Computed values

[r2SCAN+rVV10] α-cristobalite SiO2(101) with 4.9 single silanols per nm², etch step (*O)3Si(CH3) + H2O(g) → (*O)2Si(CH3)(OH) + *OH (H2O breaking the Si-O back bond), 1.63 nm² cell (remark: charges from the smooth valence density): transition-state Bader charge q of the reacting silicon atom = 3.12 e, transition-state Bader charge q of the reacting hydrogen atom = 0.64 e